Simulation summary

ZnHfSi2O7 [C2] / MACE-MPA-0 (machine-learned potential) (remark: without LO-TO splitting) / highest zone-center phonon frequency 1067 cm⁻¹